O diffusion along the Σ5 (210)[001] symmetric tilt grain boundary in fcc Rh by PBEsol (remark: the same calculation in r2SCAN missed its lab check) -> energy of the substitutional O above the most stable state of O there 0.42 eV, energy of the interstitial O above the most stable state of O there 0.00 eV